Relaxed structures from a DFT study of dicobalt hexacarbonyl tert-butylacetylene adsorbed on bare Si(100), with buckled dimers (p(2×2))

They can include metastable forms and reference structures, such as a clean host or a free molecule. Learned potentials proposed many of the starting structures, and made any amorphous part.

A slab (C12Co2H42O6Si112), relaxed in r2SCAN+rVV10 with the first 64 atoms held:
174
Lattice="15.3747 0 0 0 15.3747 0 0 0 33" pbc="T T F"
H 4.983 0.012 5.007
H 6.548 0.012 5.007
H 12.671 0.012 5.007
H 14.235 0.012 5.007
H 1.136 3.827 5
H 2.708 3.827 5
H 8.823 3.827 5
H 10.395 3.827 5
H 4.98 3.861 5
H 6.551 3.861 5
H 12.667 3.861 5
H 14.239 3.861 5
H 1.14 7.676 5.007
H 2.704 7.676 5.007
H 4.983 7.699 5.007
H 6.548 7.699 5.007
H 8.827 7.676 5.007
H 10.391 7.676 5.007
H 12.671 7.699 5.007
H 14.235 7.699 5.007
H 1.136 11.514 5
H 2.708 11.514 5
H 4.98 11.548 5
H 6.551 11.548 5
H 8.823 11.514 5
H 10.395 11.514 5
H 12.667 11.548 5
H 14.239 11.548 5
H 1.14 15.363 5.007
H 2.704 15.363 5.007
H 8.827 15.363 5.007
H 10.391 15.363 5.007
Si 0 0 5.929
Si 3.844 0 5.929
Si 7.687 0 5.929
Si 11.531 0 5.929
Si 0 3.844 5.929
Si 3.844 3.844 5.929
Si 7.687 3.844 5.929
Si 11.531 3.844 5.929
Si 0 7.687 5.929
Si 3.844 7.687 5.929
Si 7.687 7.687 5.929
Si 11.531 7.687 5.929
Si 0 11.531 5.929
Si 3.844 11.531 5.929
Si 7.687 11.531 5.929
Si 11.531 11.531 5.929
Si 0 1.922 7.287
Si 3.844 1.922 7.287
Si 7.687 1.922 7.287
Si 11.531 1.922 7.287
Si 0 5.766 7.287
Si 3.844 5.766 7.287
Si 7.687 5.766 7.287
Si 11.531 5.766 7.287
Si 0 9.609 7.287
Si 3.844 9.609 7.287
Si 7.687 9.609 7.287
Si 11.531 9.609 7.287
Si 0 13.453 7.287
Si 3.844 13.453 7.287
Si 7.687 13.453 7.287
Si 11.531 13.453 7.287
Si 13.46 1.948 8.634
Si 9.606 1.978 8.639
Si 5.763 5.706 8.64
Si 13.461 5.709 8.629
Si 9.602 5.755 8.633
Si 13.457 9.62 8.64
Si 1.923 9.675 8.642
Si 9.603 9.666 8.636
Si 9.602 13.42 8.633
Si 13.459 13.387 8.635
Si 5.769 1.928 8.659
Si 1.917 1.976 8.658
Si 1.919 5.744 8.654
Si 5.767 9.635 8.654
Si 5.771 13.402 8.661
Si 1.918 13.451 8.659
Si 9.599 0.008 9.88
Si 1.918 7.72 9.902
Si 5.761 7.661 9.902
Si 9.598 7.714 9.896
Si 13.453 7.654 9.896
Si 13.487 15.352 9.873
Si 1.9 0.033 9.952
Si 5.786 15.348 9.956
Si 5.749 3.82 10.096
Si 13.477 3.833 10.077
Si 1.908 3.863 10.12
Si 9.595 3.879 10.075
Si 5.775 11.515 10.124
Si 9.596 11.544 10.089
Si 13.463 11.497 10.086
Si 1.929 11.561 10.101
Si 11.547 15.352 11.123
Si 3.839 7.691 11.228
Si 7.681 7.694 11.23
Si 11.523 7.678 11.209
Si 15.37 7.685 11.231
Si 3.842 0.005 11.265
Si 15.341 0.035 11.29
Si 7.733 15.353 11.284
Si 11.536 3.896 11.429
Si 3.836 3.844 11.523
Si 15.364 3.824 11.544
Si 7.675 3.879 11.488
Si 0.007 11.518 11.504
Si 3.845 11.536 11.526
Si 7.7 11.541 11.544
Si 11.529 11.489 11.461
Si 11.557 1.832 12.534
Si 11.587 13.544 12.611
Si 7.705 1.866 12.75
Si 11.43 9.48 12.736
Si 3.712 1.825 12.8
Si 3.944 5.878 12.766
Si 7.569 5.884 12.768
Si 11.638 5.873 12.75
Si 15.259 5.869 12.766
Si 0.111 9.499 12.769
Si 3.742 9.502 12.768
Si 7.806 9.501 12.775
Si 15.314 13.536 12.769
Si 3.946 13.56 12.798
Si 7.656 13.569 12.832
Si 15.371 1.809 12.853
Si 5.726 0.913 13.535
Si 1.912 6.758 13.501
Si 9.609 6.751 13.492
Si 5.773 8.619 13.505
Si 13.456 8.608 13.491
Si 1.93 14.474 13.544
Si 9.708 1.195 13.798
Si 9.724 14.218 13.846
Si 13.316 1.165 13.909
Si 13.384 14.188 13.981
Si 1.885 1.317 14.234
Si 5.757 6.395 14.23
Si 13.445 6.383 14.228
Si 1.925 8.981 14.227
Si 9.631 8.973 14.219
Si 5.785 14.076 14.212
O 12.557 11.288 15.223
C 12.803 12.351 15.594
C 12.806 1.421 15.682
C 10.114 1.663 15.681
C 10.1 13.942 15.818
H 12.686 2.468 15.966
Co 11.116 0.14 16.185
O 9.838 2.689 16.209
Co 13.183 13.892 16.313
O 9.669 13.011 16.409
C 14.927 13.788 16.536
O 0.686 13.642 16.618
C 13.051 0.512 16.72
H 15.101 2.21 16.994
H 0.262 0.654 17.634
C 10.368 0.191 17.738
H 12.956 3.223 17.728
C 15.005 1.519 17.833
C 12.378 13.348 17.8
C 13.531 1.121 18.06
C 12.759 2.406 18.422
H 11.682 2.246 18.463
H 0.01 2.012 18.731
O 11.844 12.839 18.67
O 9.84 0.226 18.753
H 14.058 14.659 19.119
C 13.473 0.192 19.27
H 13.085 2.741 19.409
H 12.451 15.29 19.53
H 13.896 0.709 20.133

A slab (C12Co2H42O6Si112), relaxed in r2SCAN+rVV10 with the first 64 atoms held:
174
Lattice="15.3747 0 0 0 15.3747 0 0 0 33" pbc="T T F"
H 4.983 0.012 5.007
H 6.548 0.012 5.007
H 12.671 0.012 5.007
H 14.235 0.012 5.007
H 1.136 3.827 5
H 2.708 3.827 5
H 8.823 3.827 5
H 10.395 3.827 5
H 4.98 3.861 5
H 6.551 3.861 5
H 12.667 3.861 5
H 14.239 3.861 5
H 1.14 7.676 5.007
H 2.704 7.676 5.007
H 4.983 7.699 5.007
H 6.548 7.699 5.007
H 8.827 7.676 5.007
H 10.391 7.676 5.007
H 12.671 7.699 5.007
H 14.235 7.699 5.007
H 1.136 11.514 5
H 2.708 11.514 5
H 4.98 11.548 5
H 6.551 11.548 5
H 8.823 11.514 5
H 10.395 11.514 5
H 12.667 11.548 5
H 14.239 11.548 5
H 1.14 15.363 5.007
H 2.704 15.363 5.007
H 8.827 15.363 5.007
H 10.391 15.363 5.007
Si 0 0 5.929
Si 3.844 0 5.929
Si 7.687 0 5.929
Si 11.531 0 5.929
Si 0 3.844 5.929
Si 3.844 3.844 5.929
Si 7.687 3.844 5.929
Si 11.531 3.844 5.929
Si 0 7.687 5.929
Si 3.844 7.687 5.929
Si 7.687 7.687 5.929
Si 11.531 7.687 5.929
Si 0 11.531 5.929
Si 3.844 11.531 5.929
Si 7.687 11.531 5.929
Si 11.531 11.531 5.929
Si 0 1.922 7.287
Si 3.844 1.922 7.287
Si 7.687 1.922 7.287
Si 11.531 1.922 7.287
Si 0 5.766 7.287
Si 3.844 5.766 7.287
Si 7.687 5.766 7.287
Si 11.531 5.766 7.287
Si 0 9.609 7.287
Si 3.844 9.609 7.287
Si 7.687 9.609 7.287
Si 11.531 9.609 7.287
Si 0 13.453 7.287
Si 3.844 13.453 7.287
Si 7.687 13.453 7.287
Si 11.531 13.453 7.287
Si 5.758 1.931 8.635
Si 13.454 1.936 8.647
Si 1.923 1.993 8.644
Si 9.616 1.976 8.63
Si 5.761 5.706 8.637
Si 9.615 5.744 8.635
Si 5.757 9.639 8.635
Si 9.615 9.676 8.635
Si 5.761 13.394 8.638
Si 9.613 13.441 8.641
Si 13.452 13.386 8.644
Si 13.447 5.711 8.656
Si 1.926 5.765 8.659
Si 13.448 9.617 8.655
Si 1.929 9.657 8.663
Si 1.923 13.431 8.651
Si 1.917 0.034 9.896
Si 9.61 0.031 9.9
Si 5.735 7.673 9.877
Si 9.625 7.715 9.879
Si 13.436 7.661 9.942
Si 5.76 15.346 9.899
Si 13.452 15.341 9.903
Si 1.957 7.712 9.965
Si 5.748 3.808 10.076
Si 13.458 3.815 10.105
Si 1.925 3.882 10.106
Si 9.631 3.855 10.073
Si 5.753 11.516 10.093
Si 13.454 11.499 10.106
Si 1.929 11.551 10.117
Si 9.615 11.563 10.09
Si 7.678 7.709 11.123
Si 0 0 11.229
Si 3.837 0.009 11.224
Si 7.684 0.005 11.221
Si 11.53 15.37 11.23
Si 0 7.682 11.252
Si 3.892 7.714 11.315
Si 11.498 7.662 11.276
Si 7.69 3.79 11.425
Si 0.004 3.844 11.518
Si 11.537 3.828 11.513
Si 3.848 3.855 11.518
Si 3.848 11.524 11.537
Si 11.528 11.541 11.514
Si 15.373 11.532 11.52
Si 7.688 11.564 11.472
Si 7.673 5.853 12.528
Si 7.635 9.504 12.624
Si 0.105 1.813 12.766
Si 3.721 1.826 12.756
Si 7.801 1.819 12.752
Si 11.419 1.807 12.768
Si 11.62 5.847 12.78
Si 3.96 5.855 12.834
Si 15.284 5.868 12.782
Si 0.093 9.504 12.779
Si 3.841 9.514 12.841
Si 11.477 9.516 12.788
Si 3.946 13.571 12.758
Si 7.573 13.572 12.753
Si 11.636 13.562 12.773
Si 15.266 13.562 12.77
Si 13.45 0.928 13.502
Si 5.758 0.96 13.471
Si 1.932 6.775 13.525
Si 13.468 8.572 13.535
Si 1.92 14.45 13.502
Si 9.601 14.446 13.497
Si 9.552 6.422 13.764
Si 5.962 6.596 13.934
Si 9.49 8.773 13.862
Si 5.832 8.949 14.02
Si 1.918 1.302 14.229
Si 9.603 1.295 14.228
Si 13.449 6.356 14.215
Si 1.935 8.984 14.166
Si 5.761 14.123 14.2
Si 13.452 14.08 14.23
O 7.59 11.552 15.216
C 9.098 5.897 15.635
C 7.019 10.627 15.596
C 6.421 6.298 15.709
C 9.34 8.933 15.867
H 6.465 5.248 16.004
O 9.314 4.827 16.096
Co 8.193 7.441 16.196
Co 6.283 9.233 16.34
O 9.935 9.735 16.503
C 6.209 7.24 16.728
C 4.624 9.684 16.747
H 4 5.758 16.945
O 3.597 10.072 17.062
H 3.626 7.384 17.533
H 5.983 4.527 17.74
C 4.14 6.454 17.776
C 8.901 7.276 17.759
C 7.138 9.667 17.832
C 5.642 6.681 18.055
C 6.258 5.32 18.435
H 7.346 5.361 18.493
H 3.667 6.029 18.664
O 7.725 10.102 18.708
O 9.406 7.166 18.78
H 5.285 8.559 19.119
C 5.766 7.593 19.273
H 5.883 5.026 19.416
H 6.805 7.756 19.561
H 5.269 7.119 20.122
